HSE06 on r2SCAN geometries run on amorphous In-Zn-O with In:Zn = 1:2, Zn atom (bonded to 4 O; 3.50 Å from the defect) at interstitial H (charge +1; as a hydroxyl; nearest metals Zn at 2.4 Å, Zn at 2.5 Å, In at 2.7 Å, In at 2.7 Å and Zn at 3.0 Å) (remark: such values missed their lab check; a learned potential made the glass) finished: ⁶⁷Zn quadrupole coupling C_Q (eQV_zz/h) = -20.9 MHz
r2SCAN ΔSCF run on metal-insulator-metal stack (amorphous Al₂O₃, Mo(110) electrodes, O excess of 6.2 atoms/nm²), Mo atom (bonded to 1 O at 2.47 Å, 1 Cl at 2.48 Å and 9 Mo at 2.53 to 3.23 Å; bonded to the added Cl; in the electrode's outer plane) at interstitial Cl (2.2 Å into the amorphous Al2O3 from the electrode's outer plane) in a stack (remark: atoms' shifts narrowly missed their lab check; one small model of the interface; the stack has a lower, rebuilt form; includes a wider rearrangement of the stack) finished: defect-induced shift in the Mo 3d binding energy of the same atom = -0.39 eV